Computed values

* bare Cu(111), reaction HfCp(NMe2)3 → C11H22HfN3* + H* (by C-H scission; HfCp(NMe2)3 = (cyclopentadienyl)tris(dimethylamido)hafnium) at a full inhibitor layer of 1,2,4-triazole (bound by triazole → C2H2N3* + ½ H2; 5.4 per nm²), 1.48 nm² cell, gas at 10 Pa: transition-state theory on r²SCAN+rVV10 (remark: not checked against measurements; an unconfirmed saddle; assumes that the H is carried off; the inhibitors move aside, over an unknown barrier; with estimated vibrations) log10 of the net turnover frequency in s⁻¹ at 150 °C, neglecting competing reactions -2.4, log10 of the net turnover frequency in s⁻¹ at 250 °C, neglecting competing reactions -1.7, log10 of the net turnover frequency in s⁻¹ at 350 °C, neglecting competing reactions -1.8
* clean (0001) facet of Ru, reaction Ru(tmm)(CO)3 → Ru(tmm)(CO)2* + CO* (Ru(tmm)(CO)3 = tricarbonyl(trimethylenemethane)ruthenium) at a full inhibitor layer of hexanethiol (bound by HexSH → C6H13S* + ½ H2; 5.7 per nm²), at a gas pressure of 10 Pa, in a 1.57 nm² simulation cell: transition-state theory on rev-vdW-DF2//r²SCAN+rVV10 (remark: not checked against measurements; a higher saddle may lie on the way; a spectator ligand has slipped on or left its metal; the inhibitors move aside, over an unknown barrier; the product can fall back, so it assumes a further step that takes 1 s; with estimated vibrations) log10 of the net turnover frequency in s⁻¹ at 150 °C, neglecting competing reactions -33.6, log10 of the net turnover frequency in s⁻¹ at 250 °C, neglecting competing reactions -29.9, log10 of the net turnover frequency in s⁻¹ at 350 °C, neglecting competing reactions -27.4